r2SCAN molecular dynamics run on initially bare TiN(100), then modified (N replaced by 3 Cl: 2.8 per nm²), recoil ejection of TiCl from the surface, kick along the outward normal to the group TiCl as a whole with ligands that it shared with its neighbours, which has 1 Ti-N, 3 Ti-Cl and 1 Cl-Ti bonds to the surface and whose Ti lies 0.48 Å below the highest atom, 0.71 nm² cell at 0 K, one trajectory after a recoil of 10.74 eV finished: normal kinetic energy of TiCl at 89.75 fs = 3.37 eV, normal kinetic energy of TiCl at 110.06 fs = 2.35 eV, normal kinetic energy of TiCl at 132.97 fs = 1.66 eV, normal kinetic energy of TiCl at 159.8 fs = 1.29 eV